First-principles data

Q: What does r2SCANh give for NbBi3La12O28 in No. 10 (no spin)?
A: The ρ_calc is 6.82 g/cm^3.

Task: estimate the r2SCAN+rVV10 result for SrMg2Sb2 in P-3m1.
Answer: ρ_calc 4.20 g/cm^3, ΔE vs. competing phases -121 meV/atom and atomization energy per atom 3.17 eV atom⁻¹
Measurements on it find a density of 4.2 g/cm³ (Al2CaSi2 type, X-ray density).

Task: estimate the r²SCAN result for Gd7LuMo12O48 in Cm.
Answer: ρ_calc 4.54 g/cm^3, ΔE vs. competing phases 11 meV/atom and atomization energy per atom 6.17 eV atom⁻¹

Task: estimate the r²SCAN result for ZrHfC in No. 12.
Answer: ρ_calc 9.27 g/cm^3, ΔE vs. competing phases 42 meV/atom, atomization energy per atom 7.30 eV atom⁻¹ and DOS at EF 0.58 per eV per atom

Q: What does r²SCAN give for Cd2Li2O3 in No. 166?
A: The ρ_calc is 6.21 g/cm^3, the ΔE vs. competing phases is 0 meV/atom and the atomization energy per atom is 3.54 eV atom⁻¹.

Task: estimate the r²SCAN result for CaSiSbP in No. 24.
Answer: ρ_calc 3.50 g/cm^3, ΔE vs. competing phases 180 meV/atom and atomization energy per atom 3.72 eV atom⁻¹

Task: estimate the r²SCAN result for MgZrRu2H6 in Fm-3m.
Answer: ρ_calc 6.23 g/cm^3, atomization energy per atom 3.61 eV atom⁻¹ and DOS at EF 0.366 per eV per atom

Task: estimate the r²SCAN result for GaPtTm in No. 62.
Answer: ρ_calc 12.81 g/cm^3, ΔE vs. competing phases -70 meV/atom and DOS at EF 0.45 per eV per atom

Q: What does r2SCAN+rVV10 give for TbCs3F6 in No. 225?
A: The ρ_calc is 4.63 g/cm^3 and the ΔE vs. competing phases is 52 meV/atom.

Q: What does r²SCAN give for SnMgBi2O6 in No. 146?
A: The ρ_calc is 8.17 g/cm^3, the ΔE vs. competing phases is 31 meV/atom and the atomization energy per atom is 4.44 eV atom⁻¹.

Q: What does r²SCAN give for CdAsP in No. 33?
A: The ρ_calc is 4.73 g/cm^3, the ΔE vs. competing phases is 27 meV/atom and the atomization energy per atom is 2.59 eV atom⁻¹.

Q: What does HSEsol give for SnZn11Mg12Se24 in No. 6?
A: The ρ_calc is 4.27 g/cm^3 and the ΔE vs. competing phases is 53 meV/atom.

Q: What does r²SCAN give for NbOBr2 in Immm (no spin)?
A: The ρ_calc is 4.39 g/cm^3 and the atomization energy per atom is 4.75 eV atom⁻¹.

Q: What does r²SCAN give for Al7BN8 in No. 8?
A: The ρ_calc is 3.30 g/cm^3, the ΔE vs. competing phases is 136 meV/atom and the atomization energy per atom is 5.82 eV atom⁻¹.

Task: estimate the r²SCAN result for Cu5Ba2Si4 in No. 12.
Answer: ρ_calc 5.40 g/cm^3, ΔE vs. competing phases 68 meV/atom, atomization energy per atom 4.10 eV atom⁻¹ and DOS at EF 0.37 per eV per atom

Q: What does r²SCAN give for AuFe7 in No. 229?
A: The ρ_calc is 9.63 g/cm^3, the ΔE vs. competing phases is 76 meV/atom, the atomization energy per atom is 4.43 eV atom⁻¹ and the DOS at EF is 0.64 per eV per atom.